Simulation summary

| Crystal | Symmetry | Case | Method | Remark | Result |
|---|---|---|---|---|---|
| an O vacancy near the interface of Al2SiO5 on GaN(0001) | - | 3.3 Å into the amorphous Al2SiO5 from interface 2, the N face, (000-1), of GaN against Al2SiO5, at a site bonded to 1 Al + 1 Si | TASK | one site in one model; a nearby site is lower; a lower state of another sort isn't counted; includes a wider rearrangement of the stack; a lower structure may be missing; the same calculation in HSE06 missed its lab check | effective correlation energy U_eff at charge state +1 -1.43 eV |
| clean (111) surface of rhodium | - | C atom (bonded to 2 H and 2 C) of intact adsorbed CpH, surface coverage 1.01 nm⁻² | r²SCAN on r²SCAN+rVV10 geometries | - | ground-state Bader charge of C 0.01 e; Q_Bader of C (final state, incl. core-hole charge) -1.07 e; gain in QTAIM electron population of the adsorbate due to the core hole (exaggerates the charge transfer) 0.67 |
| SiHCl3 adsorbate on the Si termination of NbSi2(10-12) with an existing N(CH3)2 adlayer (3.9 N(CH3)2 nm⁻²) | - | 1.53 nm² of surface per periodic cell | rev-vdW-DF2 | this method missed its lab check on clean surfaces; an adsorbed state may be short-lived | adsorption energy relative to that on the clean surface (positive = destabilized) 0.00 eV |
| diffusion of the O vacancy along the Σ5 (310)[001] symmetric tilt grain boundary in rock-salt MgO | - | charge state q = 0 | r2SCAN | this method missed its lab check; not relaxed in its magnetic state | E_m along [001] 2.96 eV; E_m along [1-30] 3.31 eV; minimum migration barrier over directions, relative to the bulk value -1.71 eV; migration barrier in the easiest direction minus the bulk's, plus the segregation energy -2.39 eV |
| amorphous gallium-zinc oxide (1:5 Ga:Zn) | - | O atom (bonded to 2 Ga and 2 Zn; 2.86 Å from the defect) at an O vacancy holding one H (charge -1; as H on metal; the missing O was bonded to 2 Ga and 1 Zn; nearest metals Ga at 1.6 Å, Zn at 2.0 Å, Ga at 2.9 Å, Zn at 3.0 Å and Zn at 3.3 Å) | LAK on r²SCAN geometries | such values missed their lab check; a learned potential made the glass; metals trap two of the electrons, and in HSE06 such forms are almost never as stable as charge +1 | nuclear quadrupole coupling constant C_Q of ¹⁷O 3.94 MHz |
| ZrHfO4 | Pc | complex formed by the hydrogen interstitial and a lanthanum-on-zirconium substitution, polar orthorhombic phase, Hf and Zr in alternate (001) planes, charge -2, atom: O with 2 Hf at 2.05 to 2.28 Å, 1 Zr at 2.17 Å, 1 La at 2.32 Å and 2 O at 2.37 to 2.38 Å, 2.3 Å from the defect | PBEsol ΔSCF on r²SCAN geometries | such values missed their lab check | O 1s core-level shift relative to the same site in the perfect crystal -0.32 eV; O 1s BE shift referenced to the mean over O sites in the pristine host -0.54 eV |
| a free-standing (011) film of 8 cation layers cut from monoclinic (P21/c) ZrO2 | - | with 1 × (3 O replaced by 2 N) on each face per 38 Å² cell | r²SCAN+rVV10 | not checked against measurements | surface stress τ transverse to the 5.13 Å unit-cell edge (τ > 0 tensile) 2.68 N/m |
| Al3Pd2 | P-3m1 | free-standing 1.25 nm diameter [0001] nanowire, 40 atoms per unit cell, composition Al24Pd16, T = 300 K, transport along the wire axis | r2SCAN | not checked against measurements | ballistic conductance G_b 7.85 G₀; conductance per unit cross-section in the ballistic limit 0.493 ×10¹⁵ S/m²; ballistic conductance per unit area relative to bulk 1.13; σ/σ_bulk (same constant τ) 0.799 |
| amorphous indium-gallium oxide (1:5 In:Ga) | - | Ga atom (bonded to 6 O; 3.93 Å from the defect) at an O vacancy (charge +2; the missing O was bonded to 3 Ga; nearest metals Ga at 1.6 Å, Ga at 2.0 Å, Ga at 2.1 Å, In at 2.9 Å and Ga at 3.6 Å) | HSE06 on r²SCAN geometries | such values missed their lab check; a learned potential made the glass | ⁷¹Ga NMR quadrupolar coupling parameter C_Q -25.2 MHz |
| substitutional In on the Si site near the a-SiO2/a-InGaZnO4 interface, model 2 | - | at a depth of 0.3 Å in amorphous SiO2 from interface 1, 4-fold coordinated by O | HSE06 | one site in one model | net spin magnetic moment in charge state -1 0.00 μB; length of the shortest bond formed by the In atom, with O, charge state -1 2.017 angstrom; IAO partial charge on In (charge state -1) 1.25 e |
| reaction SiHCl3* → SiHCl2* + Cl* on Si-terminated MnP-type RhSi(011) (axes b < a < c) precovered with 3.8 CH2CHCH2 per nm² | - | 1.58 nm² of surface per periodic cell | harmonic transition-state theory on optB88-vdW//rev-vdW-DF2 | the same calculation in rev-vdW-DF2 missed its lab check on clean surfaces' barriers; the layer has a lower arrangement that the search missed; the layer rearranges into a higher form than its reference, and a lower one may exist; the saddle is mainly another motion than the bond's breaking; may be too fast, as any rise to the separated fragments isn't counted; further bonds break past the saddle | log10 of the rate constant of the forward reaction in s⁻¹ at 200 °C 7.5; log10 of the rate constant of the forward reaction in s⁻¹ at 300 °C 8.2; log10 of the rate constant of the forward reaction in s⁻¹ at 400 °C 8.8 |
| C | Fd-3m | substitutional cobalt dopant, defect conc. 1E20/cm3, q = -2, 3 unpaired e⁻, excl. free-carrier scattering | PBEsol (partly with r²SCAN force constants) + T-matrix and Boltzmann transport | the same calculation in r2SCAN missed its lab check on dopants that give free carriers; leaves out scattering by the defect's spin or reorientation; from a small supercell, whose images affect the defect strongly | κ_L reduction at 300 K 75 %; extra thermal resistivity at T = 300 K 1.3 m K/kW |
| bare α-Al2O3(0001) | - | band of the Hf-Cl stretch of Cl bonded to Hf (mixed with the motion of the slab's own bonds; 2 modes per cell) at the reacting site before the step HfCl3* → HfCl2* + Cl* (earlier: HfCl4 dissociates at its bond to Cl), 1.4 nm² cell | r²SCAN+rVV10 | not checked against measurements; other bonds also changed, which the equation doesn't show; less sure, as it couples to atoms that were held | IR intensity per cell with the field normal to the surface 26 km/mol |
| AlF3 | - | recoiling Al atom, α-AlF3, 6 F neighbours, 176-atom supercell at 0 K, PKA direction [1 -0.14 -0.86 -0.18], 22° from the closest bond direction, impact parameter 0.5 Å with the F atom 4.1 Å ahead, single trajectory at E_PKA = 56.3 eV | PBEsol on r²SCAN geometries | not checked against measurements | total formation energy of the relaxed residual defects 5.31 eV |
| OH-terminated amorphous SiO2 (4.1 OH nm⁻²) | - | Nb atom (in F3Nb; bonded to 3 F, and to 3 O of the surface) of the adsorbed product of the step O-H* + O-NbF4* → (O)2NbF3* + HF (earlier: NbF5 monomer binds at O-H and loses F as HF), surface coverage 0.69 nm⁻² | r²SCAN+rVV10 | one small patch, and a learned potential made the glass; the surface is metastable, as it has a lower form; the product may have lower forms | shortest Nb–F bond 1.87 angstrom; largest bonded Nb–F distance 1.93 angstrom; shortest adsorbate–surface Nb–O distance 1.88 angstrom; distance from Nb to the farthest surface O atom bonded to it 2.36 angstrom; Δz above the uppermost heavy atom of the adsorbate-free surface 0.2 angstrom |
| TiB2 | P6/mmm | interstitial Ta | PBEsol on r²SCAN geometries | not checked against measurements; may not be converged with the cell's size; it pushes an atom of Ti off its site | solution energy of Ta relative to bulk Ta 11.33 eV |
| CF3CHO adsorbed on Ir(111) with an I precoverage of 2.9 nm⁻² | - | 1.03 nm² of surface per periodic cell | r²SCAN+rVV10//rev-vdW-DF2 | the same calculation in rev-vdW-DF2 missed its lab check on clean surfaces | adsorption energy (negative values indicate binding) -1.51 eV; adsorption energy relative to that on the clean surface (positive = destabilized) -0.01 eV |
| W | Pm-3n | P trapped at a vacancy, energetically preferred inequivalent W site, equilibrium vacancies, partial pressures of PH3 and H2 both 1 bar, compound formation excluded | r²SCAN+rVV10 on rescaled r²SCAN geometries | not checked against measurements; beyond the dilute limit, so only a formal value | common logarithm of the equilibrium P-to-host atom ratio in solid solution at 800 °C -1.9 |
| gaseous OsOCl2 | - | name: dichlorooxoosmium | binary-encounter-Bethe (BEB) theory on G0W0 levels//ωB97X-D3(BJ) | not checked against measurements | electron-impact TICS at 70 eV 13.6 Å²; electron-impact TICS at 100 eV 13.3 Å²; electron-impact TICS at 200 eV 10.6 Å²; electron-impact TICS at 500 eV 6.27 Å²; electron-impact TICS at 1000 eV 3.81 Å² |
| first intermediate in the aqueous oxidation of the Ge-Si bond of GeH(OH)2-SiH3 (a cluster model of SiGe) by H2O2 with HF | - | 3 further explicit waters, etchant at 1 mol/L, its parts already together, multistep oxidation; at this point: with the bond broken and nothing in its place | ωB97M-V/SMD//B3LYP-D4 | - | IAO atomic charge at the Ge centre 0.52 e; IAO charge on the leaving Si 1.08 e |
| 2D NbOI2 (monolayer, NbOI2 prototype) | - | +4% along the metal-oxygen chain axis, halogen-bridged axis held at its value, relaxed from the polar configuration | HSE06 on r²SCAN+rVV10 geometries | not checked against measurements | valence band maximum relative to the vacuum above (at X) -5.936 eV; CBM energy at the Y point referenced to the top-surface vacuum level -3.816 eV |
| ReAl6 | Cmcm | Re excess of 0.2 at.% | r²SCAN + transition-state theory with r²SCAN vibrations | this method missed its lab check on diffusion in compounds; a lower path may exist | Arrhenius activation energy of the c-axis mass-transport diffusion coefficient of Al (not the tracer coefficient) at 300 °C 1.46 eV; lg D of Al parallel to c at 100 °C, mass-transport diffusivity rather than tracer diffusivity, D in cm² s⁻¹ -22.5; lg D of Al parallel to c at 300 °C, mass-transport diffusivity rather than tracer diffusivity, D in cm² s⁻¹ -15.5; lg D of Al parallel to c at 400 °C, mass-transport diffusivity rather than tracer diffusivity, D in cm² s⁻¹ -13.6; c-axis diffusion prefactor D_0 for net mass transport of Al (non-tracer) 0.002 cm²/s; activation volume ΔV* of the net-transport diffusion coefficient of Al along c (not the tracer coefficient) 0.89 atomic volumes |
| amorphous In-Ga oxide (In:Ga = 1:2) | - | O atom (bonded to 1 In and 2 Ga; 1.83 Å from the defect) at an O vacancy holding two H (charge +2; as one H on metal and a hydroxyl; the missing O was bonded to 3 Ga; nearest metals Ga at 2.0 Å, Ga at 2.1 Å, Ga at 2.3 Å, Ga at 2.8 Å and Ga at 3.1 Å) | r2SCAN | such values missed their lab check; a learned potential made the glass | nuclear quadrupole coupling constant C_Q of ¹⁷O -4.27 MHz; quadrupolar asymmetry parameter η_Q 0.43 |
| free-standing (-101) slab of monoclinic (P21/c) HfO2 with 8 cation layers | - | H2O coverage of 3 per 35 Å² on each side | r²SCAN+rVV10 | not checked against measurements; sensitive to the arrangement of H | absolute difference in E_vac between the top and bottom surfaces 0.01 eV |
| Si-Si bond oxidation by peracetic acid in water (Si cluster model SiF3-Si(OH)3) | - | explicit solvation by 3 extra waters, 1 molar etchant, oxidation in more than one elementary step | r²SCAN-D4/SMD//B3LYP-D4 | this method missed its lab check | Δ‡G at 25 °C (greatest increase from the reactants or any preceding local minimum) 13.8 kJ mol⁻¹; log10 of the Eyring rate constant per bond (s⁻¹) at 25 °C and 1 M etchant 10.4 |
| 4H-SiC | P63mc | F on C's site next to Ge on Si's site, 4H polytype, charge +3, on the C site with 4 Si at 1.88 to 1.90 Å and the Si site with 4 C at 1.89 to 1.90 Å, atom: C with 3 Si at 1.88 to 1.93 Å and 1 Ge at 1.89 Å, 1.9 Å from the defect | r²SCAN ΔSCF | such values missed their lab check | C 1s core-level shift relative to the same site in the perfect crystal 1.53 eV; C 1s BE shift referenced to the mean over C sites in the pristine host 1.55 eV; initial-state contribution to the C 1s core-level shift relative to the same site in the perfect crystal 1.66 eV; final-state relaxation contribution to the C 1s BE shift from the perfect-lattice value at the same site -0.13 eV |
| clean (111) surface of Pt | - | reaction OMe* → H2C=O* + H* (ligand's decomposition on a metal; following MeOH → OMe* + H), cell cross-section 1.07 nm² parallel to the surface | RPBE//r²SCAN+rVV10 | its electronic state is in doubt | E_a 0.04 eV; energy barrier of the reverse step 0.44 eV |
| the reaction CH2NH2* → CHNH2* + H* on Al/Ru-terminated RuAl(110) | - | - | RPBE//rev-vdW-DF2 | not checked against measurements | reaction energy at infinite separation of the adsorbed species -0.17 eV |
| clean (111) surface of gold | - | band of the rock of CH3 bonded to N (the 3rd highest in wavenumber of 4 such; one mode per cell) at the reacting site after the step SiMe3(NMe2) → SiMe3* + NMe2*, cell covering 1.2 square nanometres | r²SCAN+rVV10 | such values missed their lab check in r2SCAN+rVV10; the real surface's full reconstruction is left out; the product may have lower forms | band position (harmonic approximation) 1084 cm⁻¹; ν̃_harm with H replaced by ²H 830 cm⁻¹ |
| amorphous gallium-zinc oxide (1:1 Ga:Zn) | - | Ga atom (neighbours O at 1.86, 1.89, 1.91, 1.91 and 2.28 Å; nearest metal Zn at 2.99 Å; 2.0 Å from the defect) at an O vacancy (charge +2; the missing O was bonded to 2 Ga and 1 Zn; nearest metals Zn at 1.8 Å, Ga at 2.0 Å, Ga at 2.4 Å, Ga at 3.0 Å and Zn at 3.2 Å) | HSE06 ΔSCF on r²SCAN geometries | not checked against measurements; a learned potential made the glass; without the cell's charged background, about 0.2 eV higher per unit of positive charge | gallium 2p core-level binding energy minus its mean value in the film without defects 0.47 eV |
| amorphous indium-zinc oxide (2:1 In:Zn) | - | O atom (bonded to 1 In and 2 Zn; 2.92 Å from the defect) at interstitial H (charge +1; as a hydroxyl; nearest metals Zn at 2.5 Å, In at 2.6 Å, In at 2.6 Å, Zn at 2.7 Å and In at 2.8 Å) | LAK on r²SCAN geometries | such values missed their lab check; a learned potential made the glass | nuclear quadrupole coupling constant C_Q of ¹⁷O 3.68 MHz |
| an O vacancy in amorphous In-Sn-Zn oxide (In:Sn:Zn = 1:1:1) | - | Fermi level at the conduction band minimum, against ½O2 | DD-PBE0 | a learned potential made the glass; not checked against measurements | standard deviation of the formation energy over sites, charge state +2 0.81 eV |